First-principles data

Task: estimate the HSE06 on r²SCAN geometries result for Sb-site-doped InSb (F-43m) with 4.5×10²⁰ N atoms per cm³ (3.12% of that sublattice) (non-SOC calculation, ordered array of charge-neutral dopants, undoped r2SCAN+rVV10 cell parameters) (remark: not checked against measurements).
Answer: theoretical host bandgap before doping 0.323 eV

Q: What does r²SCAN on r²SCAN+rVV10 geometries give for 2H-MoSe2:Br (P63/mmc, [Br] = 3.2×10²⁰ cm⁻³, 1% of Se sites) (bulk layered material, ordered neutral dopants, lattice constants fixed at pristine r2SCAN+rVV10 values, SOC neglected) (remark: not checked against measurements)?
A: The theoretical host bandgap before doping is 0.998 eV.